amorphous phase of In-Ga-Zn-O with 1:3:2 cation stoichiometry, O atom (bonded to 1 Ga and 2 Zn at 1.80 to 1.97 Å), melt-quench model no. 2, without defects / HSE06 on r²SCAN geometries (remark: such values missed their lab check; a learned potential made the glass; the sign means little, as η is near 1) / ¹⁷O quadrupolar coupling constant C_Q: -4.36 MHz
NbAs (space group I41md), free-standing 0.69 nm thick (100) film, 4 atomic layers, with 2.4 H atoms/nm² adsorbed in an ordered layer on the top face / RPBE on rescaled r²SCAN geometries (remark: not checked against measurements) / hydrogen adsorption energy ΔE_ads per adatom (referenced to ½ H₂, negative if favorable, without zero-point correction): -1.10 eV